* InAl2P3 in Imm2: r2SCAN magnetic moment 0.00 Bohr magnetons per atom